Calculated properties

Tantalum-site sodium in ferroelectric LiTaO3 [R3c, no. 161] was studied in DD-RSH-CAM (remark: this charge state isn't settled), where its minimum Na–O interatomic distance in charge state +2 equals 2.14 angstrom, its off-center displacement of Na (charge state +2) equals 0.59 angstrom, its minimum Na–O interatomic distance in charge state 0 equals 2.07 angstrom and its off-center displacement of Na (charge state 0) equals 0.39 angstrom.

Beryllium-site sodium in bromellite (BeO) was studied in DD-RSH-CAM, where its minimum Na–O interatomic distance in charge state -1 equals 1.98 angstrom and its off-center displacement of Na (charge state -1) equals 0.03 angstrom.